DFT results

Q: What does DFT (r2SCAN) give for alpha-MgPd3 in I4/mmm?
A: The real part of the dielectric function at 633 nm is -8.3 and the imaginary relative permittivity (2nk) at 633 nm is 20.

Q: What does r2SCAN+rVV10 give for Cs3Ce2AcS6 in C2/m?
A: The theoretical minimum direct energy gap is 0.82 eV and the theoretical band gap in the presence of spin-orbit coupling is 0.79 eV.

Task: estimate the DFT (r2SCAN) result for Co₃Fe₅ in Immm.
Answer: hyperbolic bandwidth 0.00 eV and ⟨ε_2^inter⟩ (800–2500 nm) 22

Task: estimate the DFT (r2SCAN) result for Pt₃IrZr₂Si₄ in P4̄m2.
Answer: interband ε_2 at 0.5 eV 10, interband ε_2 at 0.75 eV 18, interband ε_2 at 1 eV 21, interband ε_2 at 1.25 eV 22, interband ε_2 at 1.5 eV 24 and interband ε_2 at 2 eV 24